Q: What does DFT-r2SCAN give for the (100) facet of orthorhombic Ca8Ga12O25(O2) in Cmm2?
A: The γ_surf is 1.25 J/m2.

Task: estimate the r2SCAN+rVV10 result for the (0001) rhombohedral BaSrAs surface in R-3m (different surface termination).
Answer: γ_surf 0.30 J/m2

Q: What does r2SCAN+rVV10 give for the (0001) trigonal CuGe10MoTe8Se4 surface in P3m1 (remark: may be polar)?
A: The γ_surf is 0.45 J/m2.

Task: estimate the DFT-r2SCAN result for the (20-21) surface of GaZr3N2 in P63/mmc.
Answer: γ_surf 1.73 J/m2

Q: What does DFT-r2SCAN give for the (213) surface of TiVAl2 in I4/mmm?
A: The γ_surf is 1.98 J/m2.

Q: What does DFT-r2SCAN give for the (116) orthorhombic Li2Ba2CdTe2SeF2 surface in Imm2?
A: The γ_surf is 0.44 J/m2.

Q: What does DFT-r2SCAN give for the (101) triclinic Cs16Rb8La8H4OF42 surface in P1?
A: The γ_surf is 0.27 J/m2.

Task: estimate the DFT-r2SCAN result for the (101) orthorhombic CuAl3PN5 surface in C2221.
Answer: γ_surf 2.32 J/m2

Q: What does DFT-r2SCAN give for the (0001) surface of Ti5W4Al2B4C5 in P63/mmc?
A: The γ_surf is 2.42 J/m2.

Q: What does r2SCAN+rVV10 give for the (0001) hexagonal Rb2Na surface in P63/mmc?
A: The γ_surf is 0.13 J/m2.

Task: estimate the DFT-r2SCAN result for the (001) surface of InGa3Se5 in P1 (remark: may be polar).
Answer: γ_surf 0.36 J/m2

Task: estimate the DFT-r2SCAN result for the (301) tetragonal Mg3Ni2 surface in P4/mbm (ISPIN = 1).
Answer: γ_surf 1.15 J/m2